Calculated properties

We ran r2SCAN+rVV10//rev-vdW-DF2 on the reaction Ti(N(CH3)2)2Cl2* + H* → Ti(N(CH3)2)Cl2* + HN(CH3)2* on N/Ti-terminated TiN(100) (remark: this method puts whole depositions too far uphill) and found that its reaction energy at infinite separation of the adsorbed species is 0.75 eV.

We ran r2SCAN+rVV10 on the reaction Hf(OtBu)4 → C16H35HfO4* + H* (by C-H scission; Hf(OtBu)4 = tetrakis(tert-butoxo)hafnium) at a full inhibitor layer of (dimethylamino)trimethylsilane (bound by SiMe3(NMe2) → SiC5H14N* + ½ H2; 1.9 per nm²) on bare ruthenium(0001) (surface cell area 1.57 nm²) (remark: not checked against measurements; the inhibitors move aside, over an unknown barrier) and found that its ΔE_rxn (separated reactants → adsorbed products) is -0.47 eV.